Calculated properties

compound & symmetry & case & theory & remark & result \\
\hline
cubic Cr3 In5 O12 & I2$_1$3 & - & r2SCAN+U & - & formation energy -2.0 eV per atom \\
monoclinic WO$_3$ & P2$_1$/c & - & r2SCAN & without LO-TO splitting & highest zone-center phonon 1075 cm⁻¹ \\
trigonal Br2 Mg1 & P$\bar{3}$m1 & - & r2SCAN & - & electron effective mass 0.30 electron masses \\
TlHS & P21 & - & HSE06+D3 & - & calculated band gap 1.9 eV \\
orthorhombic Br1 Sb1 Se1 & Pnma & - & r2SCAN & - & calculated Kane energy of the transition across the least direct gap 0.26 eV \\
trigonal Hf1 Na2 Se3 & P$\bar{3}$1m & anion: Se & r2SCAN+rVV10 & - & energy of hydrolysis to H2Se -0.36 eV per H₂O \\
rhombohedral Ag1 As2 Cd4 K1 & R$\bar{3}$m & - & PBE & - & formation energy -0.2 eV per atom \\
cubic Al1 Cl6 Cs2 Na1 & Fm$\bar{3}$m & - & PBEsol & - & density 3.30 g/cm³ \\
trigonal Cu2 Li5 Si2 & P$\bar{3}$m1 & - & r2SCAN+rVV10 & - & least plasma energy over polarisations 1.47 eV; share of sunlight that a flat surface absorbs 43 %; plasmonic quality −ε1/ε2 at 633 nm 0.39; reflectance at 633 nm 63 % \\
monoclinic H6 K2 Si1 Sn1 & Pm & - & r2SCAN+rVV10 & - & calculated least direct gap 2.25 eV \\
trigonal Al2 Si2 Sr1 & P$\bar{3}$m1 & - & r2SCAN+rVV10 & - & density 2.92 g/cm³; energy above competing phases -57 meV/atom; cohesive energy 4.17 eV/atom; states at Fermi level 0.09 per eV per atom \\
Ti3TcH4 & P4/mmm & - & r2SCAN & - & magnetic moment 0.0 μB per atom \\